DFT results

Sn-doped GaP (F-43m, 6.25% of Ga sites substituted, 1.5×10²¹ cm⁻³), periodically doped with neutral impurities, r2SCAN cell parameters from before doping, excluding SOC / r²SCAN (remark: not checked against measurements) / number of free electrons donated by each dopant atom 1
GaAlAs2:Si (P-4m2, 12.5% of Ga sites, [Si] = 1.4×10²¹ cm⁻³), ordered alloy, periodically repeated neutral dopants, lattice constants fixed at the undoped r2SCAN values, no SOC / HSE06 on r²SCAN geometries (remark: not checked against measurements) / number of free electrons donated by each dopant atom 1 / computed host bandgap before doping 1.824 eV
Sn-doped BAs (F-43m, 6.25% of B sites substituted, 2.3×10²¹ cm⁻³), periodically doped with neutral impurities, r2SCAN cell parameters from before doping, excluding SOC / LAK on r²SCAN geometries (remark: not checked against measurements) / number of free electrons donated by each dopant atom 1
MgZnO2 (Pmc21) with Al on 12.5% of the Zn sites (2.6×10²¹ cm⁻³), ordered alloy, periodic array of neutral dopants, at the undoped r2SCAN lattice, no spin-orbit coupling / r²SCAN (remark: not checked against measurements) / number of free electrons donated by each dopant atom 1
ZnO (P63mc) with Sc on 1.39% of the Zn sites (5.9×10²⁰ cm⁻³), periodic array of neutral dopants, at the undoped r2SCAN lattice, no spin-orbit coupling / TASK on r²SCAN geometries (remark: not checked against measurements) / number of free electrons donated by each dopant atom 1
BAs (F-43m) with Ge on 3.12% of the B sites (1.1×10²¹ cm⁻³), periodic array of neutral dopants, at the undoped r2SCAN lattice, no spin-orbit coupling / r²SCAN (remark: not checked against measurements) / number of free electrons donated by each dopant atom 1
R3m-structured InGaZnO4 with 4.9×10²⁰ H atoms per cubic centimeter in place of 1% of its O atoms, Ga and Zn each in their own layers, supercell of neutral dopants, dopant site with 1 Ga and 3 Zn nearest neighbors, lattice constants from undoped r2SCAN, SOC not included / r²SCAN (remark: not checked against measurements) / number of free electrons donated by each dopant atom 1
Sn-doped BP (F-43m, 6.25% of B sites substituted, 2.7×10²¹ cm⁻³), periodically doped with neutral impurities, r2SCAN cell parameters from before doping, excluding SOC / LAK on r²SCAN geometries (remark: not checked against measurements) / number of free electrons donated by each dopant atom 1